Calculated properties

[transition-state theory on RPBE//r2SCAN+rVV10] alpha-cristobalite SiO2 (101) surface, single silanol coverage 4.9 /nm², reaction O-Ga(NMe2)2* + H → O-Ga(NMe2)* + HNMe2 (ligand's removal by a hydrogen atom; following O-H* + Ga(NMe2)3 → O-Ga(NMe2)2* + HNMe2; the grafted Ga is bonded to one O and one OH of the surface), surface supercell of 1.63 nm² (remark: not checked against measurements; the saddle may be that of another motion): log10 of the rate of crossing the barrier in s⁻¹ (from the gas at 1 Torr, per free site, 100 °C) = 2.6, log10 of the rate of crossing the barrier in s⁻¹ (from the gas at 1 Torr, per free site, 200 °C) = 3.2, log10 of the rate of crossing the barrier in s⁻¹ (from the gas at 1 Torr, per free site, 300 °C) = 3.6, log10 of the rate of crossing the barrier in s⁻¹ (from the gas at 1 Torr, per free site, 400 °C) = 3.8
[transition-state theory on HSE06-D3(BJ)//r2SCAN+rVV10] Ge(100)-2×1 with both atoms of every dimer capped by a single H, reaction Ge-H* + InMe3 → Ge-Me* + InHMe2 (ligand's swap with surface hydrogen), surface supercell of 1.28 nm² (remark: not checked against measurements): log10 of the rate of crossing the barrier in s⁻¹ (from the gas at 1 Torr, per free site, 100 °C) = -8.8, log10 of the rate of crossing the barrier in s⁻¹ (from the gas at 1 Torr, per free site, 200 °C) = -7.0, log10 of the rate of crossing the barrier in s⁻¹ (from the gas at 1 Torr, per free site, 300 °C) = -5.8, log10 of the rate of crossing the barrier in s⁻¹ (from the gas at 1 Torr, per free site, 400 °C) = -4.9, log10 of the rate constant of crossing the barrier in s⁻¹ (from the adsorbed state, 100 °C) = -4.7, log10 of the rate constant of crossing the barrier in s⁻¹ (from the adsorbed state, 200 °C) = -1.0